Ag1 Au3 Mn4 O12 (space group Im-3, cubic); r2SCAN meta-GGA; largest spin moment on one atom 3.560 μB
Bi3FeO6 (space group P31c); PBE+U; net moment 0.00 μB/atom
Se2 V1 (space group P-3m1, trigonal); r2SCAN+rVV10; density of states within about 0.2 eV of the Fermi level 0.429 states/eV per atom; spin polarisation near the Fermi level 47.16 %; largest spin moment on one atom 1.181 μB
ordered Hf0.5Ti0.5 (space group R-3m, rhombohedral); PW91; calculated band gap 0.00 eV
Bi2SbS3 (space group P3m1); PBE+D3(BJ); volume 25.9 Å³/atom
InAlP2 (space group P-4m2); PET-OMAD-S+D3(BJ) (machine-learned potential); volume 22.2 Å³/atom
Br1 P1 Sc2 (space group P4/mmm, tetragonal), at a pressure of 4 GPa; PET-MAD-S 1.6 (machine-learned potential); volume 17.9 Å³/atom
Al2 Gd3 P4 (space group C2/c, monoclinic); PBE+U; volume 21.4 Å³/atom